Compound  Space group  System  Theory  Remark  Result
wurtzite GaN with In on 33.3% of the cation sites  -  (0001) film at -2% biaxial strain, one quasi-random Ga32In16N48 cell  DFT-PBEsol  not checked against measurements  a lattice parameter 3.233 Å; lattice parameter c 5.424 Å
O-covered Mo(110) (0.50 ML, threefold sites, 2×1)  -  surface Mo atom (bonded to 2 O, H and 10 Mo; 1.1 Å below the adsorbate-free surface's top heavy atom) beside the adsorbed product of the step NH3 → NH2* + H* (NH3 dissociates at a bond to H), coverage 0.89 per nm²  r²SCAN ΔSCF on r²SCAN+rVV10 geometries  the product may have lower forms  Mo 3d5/2 binding energy (referenced to the Fermi level, calibrated to one measured line) 228.30 eV; XPS chemical shift of Mo 3d5/2 from the substrate component 0.40 eV; initial-state contribution to the Mo 3d5/2 core-level shift relative to the substrate peak 0.50 eV; final-state relaxation term in BE(Mo 3d5/2) − BE(substrate Mo 3d5/2) -0.10 eV
RhAl  Pm3̄m  ruthenium-for-rhodium substitution (RuRh)  DFT (r2SCAN)  not checked against measurements  formation energy relative to the most stable Ru site in the extreme Rh-rich limit, where a native defect has zero formation energy 0.00 eV; formation energy relative to the most stable Ru site in the extreme Al-rich limit, where a native defect has zero formation energy 0.00 eV; relative formation energy of Ru (most stable site = 0) at chemical potentials midway between the two limits 0.00 eV
interstitial H in amorphous In-Ga-Zn oxide (In:Ga:Zn = 3:2:1)  -  charge +1, as a hydroxyl whose O is bonded to Ga at 1.88 Å, Zn at 2.07 Å, with the next O 2.27 Å from H  DFT (r2SCAN)  a learned potential made the glass; this method's wavenumbers just missed their lab check  O-H stretching mode frequency (harmonic) 3699 1/cm; O-H bond length 0.969 Å; net Bader charge of H 0.59 e
reactant complex of the gas-phase ligand exchange MoH2Cp2 + Al(CH3)3 → MoH2(CH3)Cp + Al(CH3)2Cp  -  singlet  ωB97X-D3(BJ)  -  relative entropy at 298 K and 1 bar (vs. separated reactants) -186.3 J/(mol K); molybdenum–aluminum interatomic distance for the additional bond joining the reactants 3.05 Å; Mayer bond order of the additional Mo–Al bond between the two reactants 0.31; hydrogen–aluminum interatomic distance for the additional bond joining the reactants 1.96 Å; Mayer bond order of the additional H–Al bond between the two reactants 0.17; total Hirshfeld charge of the reactant 1 fragment 0.37 e
alpha-quartz SiO₂  -  aluminum-carbon pair (AlSi–CSi), charge 0, spin 1/2, about C1 symmetry, nucleus: Si with 4 O at 1.60 to 1.66 Å, 1.66 Å from the atom with the most spin  DD-PBE0 on HSE06 geometries  -  atomic spin population (Voronoi partitioning) -0.002 electrons
SiFI₃ adsorbed on Si-terminated t-MoSi₂(112)  -  -  rev-vdW-DF2  this method missed its lab check on binding energies; an adsorbate has partly split  G_ads (harmonic), 10 Pa, 200 °C -0.61 eV; G_ads (harmonic), 10 Pa, 300 °C -0.36 eV; G_ads (harmonic), 10 Pa, 400 °C -0.12 eV
gas-phase reaction HfCpCl3 + cyclo[OSiH2OSiH2] → Hf(OSiH2OSiH2Cl)CpCl2  -  second reactant: a molecular model of a siloxane ring of two Si; surface modeled: silica  ωB97X-D3(BJ)  -  entropy of the singlet transition state relative to the separated reactants at 298 K and 1 bar -189.4 J/(mol K); ΔE_ZPE (singlet TS minus separated reactants) 4.5 kJ mol⁻¹
4H-SiC  -  fluorine-for-carbon substitution (FC), on the quasi-cubic site of C, net spin 1 μB at charge +2 and 0 μB at charge +1  DFT (r2SCAN)  one charge is never the lowest (negative U); this method missed its lab check  ε(2+/+) − Ev 0.68 eV; Ec − ε(2+/+) 1.93 eV
a-InGaZnO (In:Ga:Zn = 1:3:2)  -  In atom (bonded to 5 O; 3.94 Å from the defect) at an O vacancy (charge 0; the missing O was bonded to 3 Ga; nearest metals Ga at 1.4 Å, Ga at 1.6 Å, Ga at 3.3 Å, Zn at 3.3 Å and Zn at 3.3 Å)  HSE06 on r²SCAN geometries  such values missed their lab check, which had only other elements; a learned potential made the glass  ¹¹⁵In quadrupolar coupling constant C_Q -232 MHz
gas-phase dissociation Zn(NMe2)2 → Zn(NMe2) + NMe2  -  -  ωB97M-V//ωB97X-D3(BJ)  not checked against measurements  ΔE_diss(0 K) 2.97 eV
[Au(C₃H₄N₂)(OH)(H₂O)₂]²⁺ in aqueous solution  -  square planar, singlet, ligand bound by 1 ring N, protonated at ring N; ligand, in any protonation state: imidazole  ωB97M-V/SMD//B3LYP-D4 with 12 explicit outer waters  -  net intrinsic atomic orbital charge of the outer-sphere water molecules 0.58 e
model native oxide of Cu: Cu₂O(100), bridging OH coverage 5.6 per nm²  -  reaction O-H* + Ru(tmm)(CO)3 → O-Ru(CO)3(tmm·H)* (Ru(tmm)(CO)3 = tricarbonyl(trimethylenemethane)ruthenium) at a full inhibitor layer of (dimethylamino)trimethylsilane (bound by SiMe3(NMe2) + H* → SiC3H9* + C2H7N; 2.8 per nm²), 1.43 nm² cell, gas at 10 Pa  transition-state theory on rev-vdW-DF2//r²SCAN+rVV10  not checked against measurements; from a constrained structure, not a true saddle; the final products' energy is unknown; with estimated vibrations  log10(r_net / s⁻¹) per site at 150 °C, competing reactions neglected -46.1; log10(r_net / s⁻¹) per site at 250 °C, competing reactions neglected -37.5; log10(r_net / s⁻¹) per site at 350 °C, competing reactions neglected -31.6
otherwise H-passivated Si(001)-2×1 surface  -  reaction Si3H8(g) → Si2H5* + SiH3* (dissociative adsorption) at neighbouring atoms of two dimers in one row (bare Si and bare Si), 2.36 nm² cell  r²SCAN+rVV10  -  length of the shorter of the two new Si–Si bonds in the product 2.34 Å; Si–Si interatomic distance in the product geometry, longer of the two new bonds 2.35 Å
H_fcc/Ru(0001) at θ_H = 1  -  C atom (bonded to H and 2 N; C-N 1.33 to 1.35 Å) of intact adsorbed 1,2,4-triazole, coverage 0.99 per nm²  PBEsol ΔSCF on r²SCAN+rVV10 geometries  not checked against measurements  core-level C 1s binding-energy shift (relative to C bonded to H and 2 N in gaseous triazole, 1.32 and 1.36 Å from its heavy neighbours, after adding the adsorbate-free surface's work function) -1.21 eV
amorphous SiOCN with 11% H (modelled as Si40O40N18C10H14)  -  reaction Si-N + NH3 → Si-NH2 + H-N of one molecule with one Si-N bond, at one 1.77 Å bond picked as typical, with the attacked Si bonded to 1 O, 2 N and 1 C, and the leaving N to 3 Si at angles of 107° and 122° to the bond  transition-state theory on r²SCAN+rVV10  not checked against measurements; the glass is a bond-switching model; other bonds change too; leaves out any barrier to the bond's final parting; no tunnelling or back reaction  log10 of the reaction rate per bond in s⁻¹ at 400 °C, in equilibrium with the gas at 1 bar -22.2; log10 of the reaction rate per bond in s⁻¹ at 900 °C, in equilibrium with the gas at 1 bar -10.7